Task: estimate the scalar-relativistic LDA result for the Ne–Ba pair (neutral atoms, isolated) (lowest-energy state found, classical scattering from the repulsive branch, as a function of c.m. collision energy) (remark: not checked against measurements).
Answer: cross section for momentum transfer at an energy of 100 eV 3.54 Å², cross section for momentum transfer at an energy of 300 eV 2.12 Å² and cross section for momentum transfer at an energy of 1000 eV 1.06 Å²

Task: estimate the scalar-relativistic ωB97M-V result for the N–Pt pair (neutral atoms, isolated) (lowest-energy state found, classical scattering from the repulsive branch, as a function of c.m. collision energy) (remark: not checked against measurements).
Answer: cross section for momentum transfer at an energy of 100 eV 2.70 Å², cross section for momentum transfer at an energy of 300 eV 1.70 Å², cross section for momentum transfer at an energy of 1000 eV 0.895 Å² and cross section for momentum transfer at an energy of 3000 eV 0.428 Å²

Task: estimate the scalar-relativistic CCSD(T) result for the S–Ta pair (neutral atoms, isolated) (lowest-energy state found, classical scattering from the repulsive branch, as a function of c.m. collision energy) (remark: not checked against measurements; less sure, as one determinant describes the pair poorly).
Answer: cross section for momentum transfer at an energy of 100 eV 4.04 Å², cross section for momentum transfer at an energy of 300 eV 2.50 Å² and cross section for momentum transfer at an energy of 1000 eV 1.32 Å²

Task: estimate the scalar-relativistic ωB97M-V result for the Cl–As pair (neutral atoms, isolated) (lowest-energy state found, classical scattering from the repulsive branch, as a function of c.m. collision energy) (remark: not checked against measurements).
Answer: cross section for momentum transfer at an energy of 100 eV 3.68 Å², cross section for momentum transfer at an energy of 300 eV 2.13 Å², cross section for momentum transfer at an energy of 1000 eV 1.06 Å² and cross section for momentum transfer at an energy of 3000 eV 0.508 Å²

Q: What does scalar-relativistic r2SCAN give for the Be–Pt pair (neutral atoms, isolated) (lowest-energy state found, classical scattering from the repulsive branch, as a function of c.m. collision energy) (remark: not checked against measurements)?
A: The cross section for momentum transfer at an energy of 100 eV is 2.40 Å², the cross section for momentum transfer at an energy of 300 eV is 1.37 Å², the cross section for momentum transfer at an energy of 1000 eV is 0.645 Å² and the cross section for momentum transfer at an energy of 3000 eV is 0.286 Å².

Task: estimate the scalar-relativistic CCSD(T) result for the Sr–Cs pair (neutral atoms, isolated) (lowest-energy state found, classical scattering from the repulsive branch, as a function of c.m. collision energy) (remark: not checked against measurements).
Answer: cross section for momentum transfer at an energy of 100 eV 6.26 Å², cross section for momentum transfer at an energy of 300 eV 3.69 Å² and cross section for momentum transfer at an energy of 1000 eV 1.92 Å²

Q: What does scalar-relativistic r2SCAN give for the K–Os pair (neutral atoms, isolated) (lowest-energy state found, classical scattering from the repulsive branch, as a function of c.m. collision energy) (remark: not checked against measurements)?
A: The cross section for momentum transfer at an energy of 100 eV is 4.18 Å², the cross section for momentum transfer at an energy of 300 eV is 2.64 Å², the cross section for momentum transfer at an energy of 1000 eV is 1.46 Å² and the cross section for momentum transfer at an energy of 3000 eV is 0.762 Å².

Q: What does scalar-relativistic LDA give for the Co–Cs pair (neutral atoms, isolated) (lowest-energy state found, classical scattering from the repulsive branch, as a function of c.m. collision energy) (remark: not checked against measurements)?
A: The cross section for momentum transfer at an energy of 100 eV is 4.17 Å², the cross section for momentum transfer at an energy of 300 eV is 2.72 Å², the cross section for momentum transfer at an energy of 1000 eV is 1.53 Å² and the cross section for momentum transfer at an energy of 3000 eV is 0.812 Å².

Q: What does scalar-relativistic MP2 give for the P–Ti pair (neutral atoms, isolated) (lowest-energy state found, classical scattering from the repulsive branch, as a function of c.m. collision energy) (remark: not checked against measurements; less sure, as one determinant describes the pair poorly)?
A: The cross section for momentum transfer at an energy of 100 eV is 3.15 Å², the cross section for momentum transfer at an energy of 300 eV is 1.88 Å², the cross section for momentum transfer at an energy of 1000 eV is 0.849 Å² and the cross section for momentum transfer at an energy of 3000 eV is 0.375 Å².

Q: What does scalar-relativistic LDA give for the Al–W pair (neutral atoms, isolated) (lowest-energy state found, classical scattering from the repulsive branch, as a function of c.m. collision energy) (remark: not checked against measurements)?
A: The cross section for momentum transfer at an energy of 100 eV is 3.84 Å², the cross section for momentum transfer at an energy of 300 eV is 2.33 Å², the cross section for momentum transfer at an energy of 1000 eV is 1.20 Å² and the cross section for momentum transfer at an energy of 3000 eV is 0.608 Å².

Q: What does scalar-relativistic LDA give for a free pair of neutral arsenic atoms (lowest-energy state found, classical scattering from the repulsive branch, as a function of c.m. collision energy) (remark: not checked against measurements)?
A: The cross section for momentum transfer at an energy of 100 eV is 3.86 Å², the cross section for momentum transfer at an energy of 300 eV is 2.42 Å², the cross section for momentum transfer at an energy of 1000 eV is 1.36 Å² and the cross section for momentum transfer at an energy of 3000 eV is 0.707 Å².

Task: estimate the scalar-relativistic ωB97M-V result for an isolated pair of neutral Ar and Hf atoms (lowest electronic state found, classical scattering by the repulsive part of the potential, by centre-of-mass energy) (remark: not checked against measurements).
Answer: cross section for momentum transfer at an energy of 100 eV 4.35 Å², cross section for momentum transfer at an energy of 300 eV 2.61 Å², cross section for momentum transfer at an energy of 1000 eV 1.38 Å² and cross section for momentum transfer at an energy of 3000 eV 0.712 Å²